Crystal & Space group & System & Method & Result \\
\hline
Pt2 S8 Se2 Sn3 & P3m1 & under uniaxial strain of -1.5% in the [11$\bar{2}$0] direction, other dimensions fixed & DD-r2SCANH & calculated electronic band gap 1.20 eV \\
Ba1 Li1 S1 Sc1 Se2 & Cmcm & (100) biaxial strain, ε = +1% & GGA-PBEsol & low-frequency dielectric constant 18.6 \\
Cl3 F1 Hg2 Tl4 & C222 & - & PBE0-1/3 & calculated electronic band gap 3.91 eV \\
ordered Hf$_{0.5}$Zr$_{1.5}$Ag & P4mm & - & MS-B86bl & mean atomic volume 21.0 Å³/atom \\